First-principles data

According to PBEsol ΔSCF on HSE06 geometries, an Al atom (bonded to 3 O at 1.79 to 2.00 Å and 1 N at 1.89 Å; 2.2 Å from the defect's centre; 1.1 Å into the amorphous Al2O3 from the interface at the N face (000-1) of Al0.25Ga0.75N) at an O vacancy (charge +2; 1.7 Å into the amorphous Al2O3 from the interface at the N face (000-1) of Al0.25Ga0.75N) in a stack of Al2O3 on Al0.25Ga0.75N(0001) (remark: atoms' shifts narrowly missed their lab check; one small model of the interface; the glass has partly ordered; includes a wider rearrangement of the stack; the frozen core made Al's shifts 12% off in test molecules) has a ΔBE (Al 2p, same atom, with defect minus without) of 1.48 eV, an initial-state component of the Al 2p CLS vs. the same atom in the defect-free cell of 1.60 eV and a ΔEB^final(Al 2p), screening term only, vs. the same atom without the defect of -0.12 eV. According to r²SCAN ΔSCF, the Sc_Al-N_i associate in aluminum nitride (charge -3, atom: Al with 5 N at 1.92 to 2.04 Å, 1.9 Å from the defect) (remark: such values missed their lab check, which had only other elements) has an Al 2p core-level shift relative to the perfect crystal of -1.86 eV, an initial-state contribution to the Al 2p core-level shift relative to the perfect crystal of -1.71 eV and a final-state term of the Al 2p CLS (referenced to the defect-free bulk) of -0.15 eV. At the r²SCAN ΔSCF on HSE06 geometries level, an Al atom (bonded to 4 O at 1.71 to 1.83 Å; 3.0 Å from the defect's centre; 5.4 Å into the amorphous Al2O3 from the interface) at an O vacancy (charge 0; 5.2 Å into the amorphous Al2O3 from the interface) in a stack of amorphous Al2O3 on amorphous SiO2 (remark: atoms' shifts narrowly missed their lab check; one small model of the interface; the frozen core made Al's shifts 12% off in test molecules) shows an EB − ⟨EB⟩ for Al 2p (average taken inside the amorphous Al2O3 without the defect) of 0.30 eV. According to PBEsol ΔSCF on HSE06 geometries, an Al atom (bonded to 4 O at 1.74 to 1.78 Å; 2.2 Å from the defect's centre; 0.1 Å into the amorphous InGa3Zn2O8 from the interface) at an O vacancy (charge 0; 0.2 Å into the amorphous InGa3Zn2O8 from the interface) in a stack of amorphous Al2O3 on amorphous InGa3Zn2O8 (remark: atoms' shifts narrowly missed their lab check; one small model of the interface; the frozen core made Al's shifts 12% off in test molecules) has a ΔBE (Al 2p, same atom, with defect minus without) of -0.06 eV, an initial-state component of the Al 2p CLS vs. the same atom in the defect-free cell of -0.09 eV and a ΔEB^final(Al 2p), screening term only, vs. the same atom without the defect of 0.03 eV.